Simulation summary

We ran mTASK on Cd6S3SeTe2 (Cm) and found that its calculated lowest direct band-gap energy E_dir is 1.829 eV. When tetragonal lithium magnesium cadmium arsenide (Li₂MgCdAs₂) (No. 115) is calculated with rMGGAC, the calculated lowest direct band-gap energy E_dir is 2.070 eV. When monoclinic Pb₆Cd₄Se₄TeS₅ (No. 6) (under uniaxial strain of -3% in the [100] direction) is calculated with HSE06 hybrid DFT, the calculated lowest direct band-gap energy E_dir is 0.823 eV. We ran HSE06 hybrid DFT on tetragonal Pb₂ZrO₂Se₂ (No. 139) and found that its calculated lowest direct band-gap energy E_dir is 2.169 eV, its polycrystalline shear modulus in the Voigt-Reuss-Hill approximation is 49.01 GPa, its Hill-averaged Young's modulus is 123.2 GPa, its elastic stiffness constant C11 is 209.9 GPa, its elastic stiffness constant C12 is 90.97 GPa and its elastic stiffness constant C13 is 32.80 GPa. We ran HSE06 hybrid DFT on rhombohedral lead niobium oxide (Pb₃Nb₂O₈) (No. 166) (using the Ba₃Nb₂O₈ cell parameters) and found that its calculated lowest direct band-gap energy E_dir is 4.431 eV. We ran HSE06 hybrid DFT on monoclinic AgAuSiSSe₂ (No. 4) (remark: doubtful: the cells may differ in a second way, such as a distortion that only some of them made, so their differences needn't come from the stated change) and found that its calculated lowest direct band-gap energy E_dir is 3.015 eV and its median photon energy of the optical transitions is 6.331 eV. When monoclinic tin platinum oxide (SnPt₂O₆) (No. 12) (sheared by +1.5% between the [001] and [010] axes) is calculated with HSE06+D3, the calculated lowest direct band-gap energy E_dir is 3.564 eV, the energy difference ΔE with respect to the unstrained lattice is 0.574 meV atom⁻¹ and the shear stress component is 0.944 GPa. When triclinic C₇H₇BrO₄ (No. 2) is calculated with HSE06+D3, the calculated lowest direct band-gap energy E_dir is 3.866 eV. When rhombohedral Cd₃Zn₅Se₄Te₄ (No. 160) (under uniaxial strain of -2.25% in the [0001] direction) is calculated with r2SCAN meta-GGA, the calculated lowest direct band-gap energy E_dir is 0.597 eV. When trigonal InGa₇Se₅S₃ (No. 156) (under biaxial strain of -4.5% in the (0001) plane) is calculated with HSE12s, the calculated lowest direct band-gap energy E_dir is 3.133 eV. We ran GW (G₀W₀@PBE) on NaS2TaO7 (Cmcm) and found that its calculated lowest direct band-gap energy E_dir is 4.778 eV and its median photon energy of the optical transitions is 10.40 eV. We ran SOGGA11-X on orthorhombic CdZn₃S₂Se₂ (No. 35) (using the PbZn₃S₂Se₂ cell parameters) and found that its calculated lowest direct band-gap energy E_dir is 3.503 eV. We ran HSE06 hybrid DFT on rhombohedral Pb₂Y₂ZnW₂O₁₂ (No. 148) and found that its calculated lowest direct band-gap energy E_dir is 3.786 eV. When BaAl2SnO6 (P4/mmm) (at 8 GPa) is calculated with HSE06 hybrid DFT, the calculated lowest direct band-gap energy E_dir is 1.068 eV. When orthorhombic CaZrO3 (Pnma) (at 12 GPa) is calculated with r2SCAN meta-GGA, the calculated lowest direct band-gap energy E_dir is 4.692 eV. When C7H7FO4 (P-1) is calculated with r2SCAN+D4, the calculated lowest direct band-gap energy E_dir is 3.111 eV.